DFT results

GaTi2CO2 [R-3m]; DFT-r2SCAN; net spin moment 0.00 μ_B/atom
Na2Ga4Th4N5 [P-3m1]; r2SCAN+rVV10; net spin moment 0.00 μ_B/atom